1. rhombohedral Th₃AsN₃ (R3̄, rhombohedral): r2SCAN density 8.86 g/cm3, signed distance to the hull of all other phases (positive above) 3 meV atom⁻¹, cohesive energy 6.83 eV atom⁻¹
2. cubic ZnPdZr₆ (Pm3̄, cubic): r2SCAN density 7.26 g/cm3, signed distance to the hull of all other phases (positive above) 66 meV atom⁻¹, cohesive energy 5.17 eV atom⁻¹, Fermi-level density of states 1.27 per eV per atom
3. monoclinic Pb₂Pd₂Sr (C2/m, monoclinic): r2SCAN density 9.25 g/cm3, signed distance to the hull of all other phases (positive above) -15 meV atom⁻¹, cohesive energy 3.68 eV atom⁻¹, Fermi-level density of states 0.40 per eV per atom
4. orthorhombic ZnK₂Te₂ (Ibam, orthorhombic): r²SCAN+rVV10 density 3.81 g/cm3, signed distance to the hull of all other phases (positive above) -51 meV atom⁻¹, cohesive energy 2.74 eV atom⁻¹
5. cubic In₈SbAs₇ (F4̄3m, cubic): r²SCAN+rVV10 density 5.62 g/cm3, signed distance to the hull of all other phases (positive above) 12 meV atom⁻¹, cohesive energy 3.17 eV atom⁻¹, Fermi-level density of states 0.00 per eV per atom
6. orthorhombic Sc₄SiS₂ (Cmcm, orthorhombic): r2SCAN density 3.35 g/cm3, signed distance to the hull of all other phases (positive above) 35 meV atom⁻¹, cohesive energy 5.30 eV atom⁻¹, Fermi-level density of states 0.66 per eV per atom
7. La2Ge2Si (Cmcm): r2SCAN density 6.12 g/cm3, signed distance to the hull of all other phases (positive above) 46 meV atom⁻¹, cohesive energy 4.86 eV atom⁻¹, Fermi-level density of states 0.45 per eV per atom
8. orthorhombic HfAsTe (Immm, orthorhombic): r²SCAN+D4 density 9.47 g/cm3, signed distance to the hull of all other phases (positive above) 10 meV atom⁻¹, Fermi-level density of states 0.11 per eV per atom
9. monoclinic ReMnSr₂O₆ (C2/m, monoclinic): r²SCAN+U density 6.66 g/cm3, Fermi-level density of states 0.324 per eV per atom
10. cubic Nd₃S₄ (I4̄3d, cubic): r2SCAN density 5.87 g/cm3, signed distance to the hull of all other phases (positive above) 39 meV atom⁻¹, Fermi-level density of states 0.69 per eV per atom [measured: density = 6.02 g/cm³ (x-ray)]
11. TmNiSn (Pnma): r²SCAN+rVV10 density 9.98 g/cm3, signed distance to the hull of all other phases (positive above) -47 meV atom⁻¹, Fermi-level density of states 0.48 per eV per atom
12. Nd2Hf3O8Cl2 (Pbcn): r²SCAN+rVV10 density 7.16 g/cm3, signed distance to the hull of all other phases (positive above) 113 meV atom⁻¹
13. orthorhombic Pd₃BiO₆ (Cmmm, orthorhombic): r2SCAN density 8.37 g/cm3, signed distance to the hull of all other phases (positive above) 35 meV atom⁻¹, cohesive energy 3.87 eV atom⁻¹, Fermi-level density of states 0.24 per eV per atom
14. cubic perovskite PaKO₃: r2SCAN density 6.39 g/cm3, signed distance to the hull of all other phases (positive above) -63 meV atom⁻¹, cohesive energy 6.52 eV atom⁻¹
15. SrWN3 (P1): r2SCAN density 7.25 g/cm3, signed distance to the hull of all other phases (positive above) 53 meV atom⁻¹, cohesive energy 5.64 eV atom⁻¹
16. tetragonal HgLi₂SiO₄ (I4̄2m, tetragonal): r2SCAN density 5.74 g/cm3, signed distance to the hull of all other phases (positive above) 21 meV atom⁻¹, cohesive energy 4.57 eV atom⁻¹